We ran r2SCAN molecular dynamics on one impact of a neutral 50 eV Ar atom on pristine Si0.5Ge0.5(100) in the p(2×2) asymmetric-dimer configuration (incident 55° off normal, on a line 1.65 Å from Ge at the top and 1.99 Å from Ge 1.5 Å below the top, slab at 0 K, depth measured down from the highest host atom, negative above it) (remark: one trajectory, not a mean) and found that its nearest-neighbor distance of the projectile at t = 26.7 fs is 2.04 Å, its nearest-neighbor distance of the projectile at t = 31.1 fs is 2.46 Å, its nearest-neighbor distance of the projectile at t = 42.9 fs is 1.63 Å, its nearest-neighbor distance of the projectile at t = 50.1 fs is 1.85 Å, its nearest-neighbor distance of the projectile at t = 75.9 fs is 2.13 Å and its nearest-neighbor distance of the projectile at t = 96.2 fs is 3.61 Å.
When one impact of a neutral 25 eV Ar atom on ruthenium (0001) after deposition of 15.9 O per nm² onto the bare surface (perpendicular incidence, path 0.79 Å from O lying 1.2 Å above the top and 0.77 Å from Ru lying at the top itself, slab temperature 0 K, depths referenced to the highest host atom, positive downward) is calculated with r2SCAN molecular dynamics (remark: one trajectory, not a mean), the nearest-neighbor distance of the projectile at t = 1.2 fs is 3.32 Å, the nearest-neighbor distance of the projectile at t = 7.1 fs is 2.69 Å, the nearest-neighbor distance of the projectile at t = 13 fs is 2.10 Å, the nearest-neighbor distance of the projectile at t = 20.3 fs is 1.62 Å, the nearest-neighbor distance of the projectile at t = 31.1 fs is 1.91 Å and the nearest-neighbor distance of the projectile at t = 34.9 fs is 1.85 Å.
We ran r2SCAN molecular dynamics on one impact of a neutral 35 eV Ar atom on copper (111) after deposition of 9.1 Cl per nm² onto the bare surface (0° incidence, aimed 0.1 Å from the midpoint of the widest opening between the uppermost atoms, line of flight 0.09 Å from a Cu atom lying 0.5 Å beneath the top and 1.39 Å from another Cu atom lying 2.5 Å beneath the top, T_slab = 0 K, depths below the topmost host atom (negative above)) (remark: one trajectory, not a mean) and found that its nearest-neighbor distance of the projectile at t = 38.1 fs is 2.70 Å, its nearest-neighbor distance of the projectile at t = 54.5 fs is 3.01 Å, its nearest-neighbor distance of the projectile at t = 69.4 fs is 3.08 Å, its nearest-neighbor distance of the projectile at t = 84.1 fs is 3.33 Å, its nearest-neighbor distance of the projectile at t = 98.6 fs is 3.67 Å and its nearest-neighbor distance of the projectile at t = 113.1 fs is 4.08 Å.
When one impact of a neutral 25 eV Ar atom on Mo(110) surface with θ_O = 0.5 ML in threefold hollow sites and (2×1) order (0° incidence, aimed 0.1 Å from the midpoint of the widest opening between the uppermost atoms, line of flight 1.57 Å from a Mo atom lying 0.1 Å beneath the top and 1.60 Å from another Mo atom lying 0.1 Å beneath the top, T_slab = 0 K, depths below the topmost host atom (negative above)) is calculated with r2SCAN molecular dynamics (remark: one trajectory, not a mean), the nearest-neighbor distance of the projectile at t = 1.2 fs is 3.78 Å, the nearest-neighbor distance of the projectile at t = 7.1 fs is 3.35 Å, the nearest-neighbor distance of the projectile at t = 13 fs is 2.99 Å, the nearest-neighbor distance of the projectile at t = 19.1 fs is 2.52 Å, the nearest-neighbor distance of the projectile at t = 25.4 fs is 2.06 Å and the nearest-neighbor distance of the projectile at t = 31.5 fs is 1.83 Å.